According to r2SCAN+U, rhombohedral Ni$_5$O$_8$ (R$\bar{3}$m, #166) has a computed VBM–CBM gap of 0.00 eV.
At the r²SCAN level, tetragonal SrCuSF (P4/nmm, #129) shows a bulk modulus B$_0$ of 74 GPa.
According to r²SCAN, tetragonal RbCdIn$_2$P$_3$ (P4$_2$/mmc, #131) has a V/N of 28.0 Å3/atom.
At the r2SCAN+rVV10 level, monoclinic LiOsO$_4$ (C2/m, #12) shows a V/N of 10.3 Å3/atom.
At the r²SCAN level, trigonal MgAl$_2$Si$_2$ (P$\bar{3}$m1, #164) shows a shear elastic modulus of 40 GPa and a modulus of elasticity of 100 GPa.
According to r2SCAN+U, cubic NiTcF$_6$ (Pn$\bar{3}$, #201) has a mass per unit volume of 4.22 g/cm³ and a formation energy ΔE$_{cp}$ relative to the most competing phases of 14 meV/atom.
At the rev-vdW-DF2 level, orthorhombic NbTe$_3$ (Cmcm, #63) shows a magnetic moment of 0.00 μB/atom.
According to r²SCAN, cubic Cs$_3$BiF$_6$ (Fm$\bar{3}$m, #225) has a V/N of 25.7 Å3/atom.
At the r2SCAN+U level, orthorhombic CoPtRh$_2$O$_6$ (Cmmm, #65) shows a magnetic moment of 0.14 μB/atom.
According to r2SCANh, orthorhombic ThNH (Pnma, #62) has a V/N of 14.9 Å3/atom.
According to r²SCAN, rhombohedral TaNbCo$_4$In$_2$ (R$\bar{3}$m, #166) has an enthalpy of formation of -0.14 eV/atom.
In the lab, BaGa2GeSe6 (R3) shows a band gap of 2.81 eV. At the an optimally tuned hybrid with spin-orbit coupling level, triclinic BaGa$_2$GeSe$_6$ (BGGSe) (P1, #1) shows a computed VBM–CBM gap of 3.18 eV.
At the HSE level, NaVO2F2 (P21) shows a computed min. direct gap of 4.45 eV.
At the r²SCAN level, orthorhombic SbOF (antimony(III) oxyfluoride) (Aem2, #39) shows a magnetic moment of 0.00 μB/atom.
At the r²SCAN level, monoclinic Rb$_4$CO$_2$(C$_2$O$_4$)$_2$ (P2/m, #10) shows a mass per unit volume of 2.87 g/cm³ and a cohesion energy of 5.25 eV/atom.
According to r²SCAN, tetragonal CsYTa$_2$O$_7$ (P4/mmm, #123) has a shear elastic modulus of 49 GPa and a modulus of elasticity of 124 GPa.